First-principles data

Calculations on the (101) Ta2Co surface [I4/mcm] (7.7 Å film) with revPBE yield a work function of 3.68 eV.